Calculated properties

Q: What does HSE06 (partly with r2SCAN force constants) + T-matrix and Boltzmann transport give for the point defect Ni$_{i}$ in rutile SnO$_2$ (charge state +2, 2 unpaired electrons, free-carrier scattering neglected, defect concentration 1 × 10²⁰ cm⁻³) (remark: the same calculation in r2SCAN missed its lab check on dopants that give free carriers; the defect's scattering is probably a little low; leaves out scattering by the defect's spin or reorientation)?
A: The lattice thermal conductivity perpendicular to the c axis at room temperature is 28.0 W/(m·K) and the phonon thermal conductivity parallel to the c-axis at room temperature is 43.6 W/(m·K).

Q: What does PBEsol ΔSCF on r2SCAN geometries give for the Si$_{C}$-O$_{C}$ complex in 4H-SiC (P6$_3$mc, No. 186) (4H polytype, charge 0, on the C site with 4 Si at 1.89 Å, atom: O with 2 Si at 1.67 Å, part of the defect) (remark: such values missed their lab check)?
A: The ΔE$_B$(O 1s) relative to O_C (q = +2) is -2.62 eV.

Q: What does DD-r2SCAN give for the point defect V$_{La}$ in rhombohedral perovskite LaAlO$_3$ (μ$_{tot}$(q = -2) = 1 μB, μ$_{tot}$(q = -3) = 0 μB) (remark: such values missed their lab check)?
A: The E$_{em}$ for electron capture at q = -2 (vertical, if radiative) is 3.58 eV and the vertical absorption energy for exciting a valence band electron to the defect at charge -2 is 2.66 eV.

Task: estimate the r2SCAN on r2SCAN+rVV10 geometries result for a P atom (bonded to 3 H, and to Al of the surface) of intact adsorbed PH3 on AlN(0001) with 0.75 F per top-layer Al atom (θ = 1.00 nm⁻²) (remark: the slab has an unscreened polarization field; a bond of the surface opens).
Answer: atoms-in-molecules (AIM) charge on P in the ground state 1.35 e, Bader charge of P with the core hole (hole charge included) 0.07 e and Bader electron gain ΔN of the adsorbate in response to core ionization (overestimates the transferred charge) 0.20

Task: estimate the DFT-PBEsol result for HfSi$_2$ (hafnium silicide) (Cmcm, No. 63) (C49 structure, axes c < a < b, in shear on (010) along [100], other stresses relaxed) (remark: the same calculation in r2SCAN missed its lab check).
Answer: ideal shear strength (first maximum of the true stress) 15.8 GPa

Task: estimate the DFT-HSE06 result for La on Zr's site next to Nb on Zr's site in monoclinic ZrO2 (P21/c) (charge +1, spin 1/2, about C1 symmetry, nucleus: Zr with 7 O at 2.03 to 2.32 Å, 2.23 Å from the atom with the most spin) (remark: a lower, rearranged state exists; the isotropic part is numerically unsure by about 3 MHz; the isotropic part lacks core polarization).
Answer: ⁹¹Zr Fermi contact term A$_{iso}$ -4.77 MHz

Q: What does harmonic transition-state theory on r2SCAN+rVV10//rev-vdW-DF2 give for the reaction Hf(CH3O)(MeCp)(CH3)* → Hf(CH3O)(MeCp)* + CH3* on Si-terminated HfSi(210) (axes b < c < a) (remark: the same calculation in rev-vdW-DF2 missed its lab check on barriers)?
A: The decadic logarithm of the forward rate coefficient in s⁻¹ at 200 °C is 2.2, the decadic logarithm of the forward rate coefficient in s⁻¹ at 300 °C is 4.1, the decadic logarithm of the forward rate coefficient in s⁻¹ at 400 °C is 5.4 and the log10 k$_b$ (s⁻¹ per site, unit coverages) at 300 °C is 9.4.

Q: What does r2SCAN+rVV10//rev-vdW-DF2 give for the reaction Mo((CH3)3CN)2(N(CH3)2)2* → Mo((CH3)3CN)2(N(CH3)2)* + N(CH3)2* on Mo(321) precovered with 5.4 CH3 per nm² (1.67 nm² cell) (remark: the same calculation in rev-vdW-DF2 missed its lab check on clean surfaces' barriers; the layer rearranges into a higher form than its reference, and a lower one may exist; an adsorbed state may be short-lived; the barrier may be far too high, as the path may not begin at the reactant's lowest pose; the saddle has no imaginary mode on a rigid slab; the search may have missed a lower arrangement of the layer)?
A: The barrier height from the adsorbed reactant to the transition state is 0.75 eV.

Task: estimate the PBE0-D3(BJ)/SMD//B3LYP-D4 result for the wet-etch step in which water, helped by H$_3$PO$_4$, breaks the Si-O bond of SiF$_3$-OH in aqueous solution (with 3 extra explicit water molecules and 1 M etchant, via an associative route other than the lowest route identified) (remark: this method missed its lab check; a structure keeps a stray imaginary mode).
Answer: maximum Gibbs energy rise from the reactants or any minimum to a later transition state at 25 °C 42.0 kJ/mol

Task: estimate the r2SCAN molecular dynamics result for the recoil ejection of O from the surface of TiN(100) slab, bare before N was replaced by 2 O at 8.4 per nm² (O atom 0.21 Å below the topmost atom, with 3 O-Ti bonds to the surface, 11.51 eV recoil along the outward surface normal, 0.71 nm² cell, 0 K, single trajectory).
Answer: normal kinetic energy of the O atom at 48.95 fs 1.43 eV and normal kinetic energy of the O atom at 63.02 fs 1.10 eV

Task: estimate the DFT (LDA) result for TiO$_2$ in the rutile structure with Ti partially replaced by Mg and W (1 and 1, respectively, in 16 formula units) (most stable configuration found, relaxed to zero stress, Fmm2, undistorted rutile cell axes a ≤ b) (remark: the same calculation in PBEsol on the r2SCAN+rVV10 structure missed its lab check).
Answer: electronic contribution to the permittivity along a 7.10, optical dielectric constant along the b axis 7.10 and optical permittivity ε$_∞$ along c 8.27

Q: What does ωB97M-V/C-PCM//B3LYP-D4 give for the Ti–O bond-breaking step in the wet etching of TiO$_2$ (modeled by the Ti(OH)$_3$-OTi(OH)$_3$ cluster) by aqueous HO$_2$⁻ with retention of the etchant's O–O bond (explicit solvation by 3 further H2O, 1 mol dm⁻³ etchant, mechanism in which the metal first coordinates the new ligand) (remark: this method missed its lab check; the change with temperature is unreliable; the metal has fewer neighbors than in many solids, so may react far more easily than its film; the metal may hold too few waters; ωB97M-V's barriers on metals are below measured ones; forms with a further bridge, which can be much lower, were left out)?
A: The log10 of the per-bond transition state theory rate in s⁻¹ at 80 °C in 1 M etchant is 7.6.

Q: What does r2SCAN+rVV10//rev-vdW-DF2 give for Ni(C$_2$H$_4$)Cl(ads) on Ni$_2$Al$_3$(10$\bar{1}$1) with Al termination (remark: the same calculation in rev-vdW-DF2 missed its lab check; a bond is so stretched that an adsorbate may be little more than its pieces)?
A: The E$_f$ (vs. Ni(s), CH$_4$(g), HCl(g), H$_2$(g)) is -1.03 eV.

Task: estimate the DFT-r2SCAN result for the Si$_{Ga}$-Si$_{Ga}$ complex in GaP (gallium phosphide) (charge 0, Cs symmetry, local vibrational mode: the highest of 6, shared by the defect's Si and Si) (remark: the structure may be metastable in r2SCAN).
Answer: modal KE fraction on the defect Si with the smaller d$_{min}$(Si–P) 0.40, kinetic energy distribution (KED) fraction for one phosphorus atom 2.26 Å from the defect's silicon 0.30, proportion of the vibrational mode's kinetic energy carried by the defect Si with the larger separation from its closest P 0.19, fraction of the mode's kinetic energy on a P atom 2.27 Å from the defect's Si atom (larger fraction of 2 such atoms) 0.04, squared amplitude of the normalised mass-weighted eigenvector on a P atom 2.27 Å from the defect Si, smaller of 2 such values 0.04 and angle of the motion from a ⟨111⟩ direction for the defect's Si with the shorter distance to its nearest P 17 degrees

Task: estimate the optB88-vdW on rev-vdW-DF2 geometries result for an ordered monolayer of the phosphonic acid C8H19O3P (R-PO(OH)2 → RPO3* + H2, R = octyl) on bare Ir(111) surface (remark: not checked against measurements; a thicker slab probably binds a little more strongly; a small difference, which magnifies errors).
Answer: energy change per molecule added on taking the packing density from 3.93 to 4.49 per nm² (negative if energy is released) -2.2 eV and energy change per molecule added on taking the packing density from 4.49 to 5.24 per nm² (negative if energy is released) -1.6 eV

Q: What does HISS give for the point defect H$_{i}$ in cubic BAs (N↑ − N↓ equivalent to 1 μB at q = 0 and 0 μB at q = -1, higher-lying local minimum at q = 0) (remark: this method missed its lab check)?
A: The acceptor ionization energy (0/−) is 0.78 eV and the (0/−) charge transition level below the CBM is 1.37 eV.